DFT results

We ran r²SCAN on an H atom (of a hydroxyl; nearest O at 1.022 and 1.55 Å; its O has Ga at 1.87 Å (which has 4 O), In at 2.14 Å (6 O)) at interstitial H (charge +1; as a hydroxyl; nearest metals Ga at 2.3 Å, Zn at 2.5 Å, Zn at 2.7 Å, In at 2.8 Å and In at 3.5 Å) in InGaZnO$_{4}$ (amorphous, quench rate = 270 K/ps) (remark: such values missed their lab check, which had only other elements; a learned potential made the glass; includes a lasting rearrangement of the glass) and found that its nuclear quadrupole coupling constant C_Q of ²H is 0.148 MHz and its EFG asymmetry parameter η is 0.13.

When an adlayer of atomic N on Al-terminated γ-TiAl(110) (1.37 nm² cell) is calculated with optB88-vdW//rev-vdW-DF2 (remark: not checked against measurements), the E$_{f}$ per adsorbate at 0.7 nm⁻² (average, referenced to N$_{2}$(g)) is -2.17 eV and the E$_{f}$ per adsorbate at 2.2 nm⁻² (average, referenced to N$_{2}$(g)) is -2.17 eV.

We ran CCSD(T)//ωB97X-D3(BJ) on the gas-phase ion-pair formation e⁻ + BH2(NEtMe) → BH2⁻ + NEtMe⁺ (rearranged) + e⁻ (remark: not checked against measurements; a ground state's spin is unsure) and found that its reaction threshold energy from thermochemistry at 0 K is 10.60 eV.

When an ordered monolayer of the phosphonic acid C4H11O3P (R-PO(OH)2 → RPO3* + H2, R = butyl) on clean Ru(0001) (4.54 molecules per nm², 2 per cell) is calculated with r2SCAN+rVV10 on rev-vdW-DF2 geometries (remark: this kind of calculation missed its lab check; such changes were mostly too negative), the change in work function after coating (Δφ) is -1.10 eV.

We ran PBEsol + Boltzmann transport with a constant mean free path on S phase (Al$_{2}$CuMg) (r2SCAN structure, axes a < c < b) (remark: the same calculation in r2SCAN missed its lab check) and found that its effective carrier density derived from the magnitude of the averaged Hall coefficient at 295 K is 2.10 ×10²² cm⁻³ and its Hall mobility at 295 K normalized to a 1 nm mean free path is 2.46 cm² V⁻¹ s⁻¹.

We ran RPBE + dilute-defect thermodynamics on NiAl (Pm-3m) (0.2 at.% excess Al) (remark: the same calculation in r2SCAN missed its lab check on diffusion in compounds) and found that its effective activation energy for Al vacancy-mediated diffusion at 300 °C (formation + migration) is 3.46 eV, its effective activation energy for Ni vacancy-mediated diffusion at 300 °C (formation + migration) is 2.42 eV, its effective activation energy for diffusion via the Al antisite-vacancy pair at 300 °C (formation + migration) is 2.78 eV, its effective activation energy for diffusion via the Ni antisite-vacancy pair at 300 °C (formation + migration) is 5.27 eV and its effective activation energy for diffusion via the Ni interstitial at 300 °C (formation + migration) is 4.41 eV.

We ran PBE0-D3(BJ)//ωB97X-D3(BJ) on the gas-phase dissociative ionization e⁻ + GaH2(NMe3) → GaH(NMe3) + H⁺ + 2 e⁻ (remark: not checked against measurements) and found that its reaction threshold energy from thermochemistry at 0 K is 15.61 eV.

We ran RPBE//rev-vdW-DF2 on the reaction Cu(acac)2(g) + 2 [AlCl3]2(g) + 4 H2(g) → CuAl2(s) + 2 Al(acac)Cl2(g) + 8 HCl(g) (acac: acetylacetonate) (remark: this method missed its lab check, putting depositions too far uphill) and found that its electronic reaction energy ΔE$_{r}$ is 3.99 eV, its Gibbs free energy of reaction at 200 °C and 1 bar partial pressure of each gas is 1.86 eV, its Gibbs free energy of reaction at 300 °C and 1 bar partial pressure of each gas is 1.42 eV and its Gibbs free energy of reaction at 400 °C and 1 bar partial pressure of each gas is 0.98 eV.

When the gas-phase dissociative ionization e⁻ + MoCpH → MoH⁺ + Cp + 2 e⁻ is calculated with PBE0-D3(BJ)//ωB97X-D3(BJ) (remark: not checked against measurements; a ground state's spin is unsure), the reaction threshold energy from thermochemistry at 0 K is 10.65 eV.

When the reaction Al(CH3)3(g) → Al(CH3)2* + CH3* (dissociative adsorption; Al(CH3)2 goes to the As atom and CH3 to the Ga atom) at a threefold atom at the trench's edge and the dimer atom that it bears (bare Ga and bare As) on clean GaAs(001)-β2(2×4) (2.55 nm² cell) is calculated with r2SCAN+rVV10 (remark: not checked against measurements), the E$_{ads}$ before reaction (negative = bound) is -1.19 eV and the reaction energy from separated reactants to product is -1.21 eV.

When CF$_{4}$ → CF$_{3}$ + F (gas phase) is calculated with r2SCAN-D4//ωB97X-D3(BJ) (remark: not checked against measurements), the bond dissociation energy at 0 K is 5.39 eV.

We ran RPBE//rev-vdW-DF2 on the reaction C$_{2}$H$_{2}$* → 2 CH* on Si-terminated tetragonal WSi$_{2}$(112) (remark: the surface itself rearranges) and found that its intrinsic activation energy of the surface step, from the adsorbed reactant is 1.00 eV and its E$_{TS}$ − E(gas-phase reactant) is -0.59 eV.

We ran r²SCAN on an O atom (bonded to 3 Zn; 3.86 Å from the defect) at interstitial H (charge +1; as a hydroxyl; nearest metals Zn at 2.6 Å, Zn at 2.7 Å, Zn at 2.8 Å, Zn at 3.0 Å and Zn at 3.0 Å) in amorphous Ga-Zn oxide (Ga:Zn = 1:5) (remark: such values missed their lab check; a learned potential made the glass; includes a lasting rearrangement of the glass) and found that its NQCC C_Q for ¹⁷O is 4.74 MHz and its EFG asymmetry parameter η is 0.61.

When aluminum at the [1$\bar{1}$0] tilt Σ11 (113) symmetric coincidence-site-lattice grain boundary in FCC Ir (one solute atom per 0.86 nm²) is calculated with PBEsol (remark: only its sign in r2SCAN was checked against measurements), the change in Griffith work of interfacial separation per solute atom (Rice-Wang, negative if embrittling), solute at the energetically preferred site on either fracture surface is -0.59 eV.

We ran r²SCAN on Pd migration by the interstitial mechanism in 4H-SiC (P63mc) (path: the lowest for long-range travel within one plane, charge 0) (remark: a rival form or path lies close; not checked against measurements) and found that its pressure derivative of the migration barrier, dE_m/dP is 2.5 Å³, its ∂E$_{m}$/∂ε$_{biax}$ in the (001) plane, tensile strain positive is -35 meV/%, its lower limit over orientations of the slope of hopping barrier versus tensile strain, uniaxial loading along [100] is -121 meV/% and its maximum strain derivative of the migration barrier over orientations, uniaxial stress along [100] (tensile strain positive) is 135 meV/%.

We ran r2SCAN+rVV10 on H$_{2}$ adsorbed on a β-Si$_{3}$N$_{4}$(0001) surface terminated with 6.0 OH nm⁻² and 6.0 NH nm⁻² (coverage 0.67 per nm², intact) (remark: the surface is metastable, as it has a lower form) and found that its minimum nonbonded H(ads)···O(surf) distance is 2.65 Å and its largest change in H–H bond distance upon adsorption is 0.003 Å.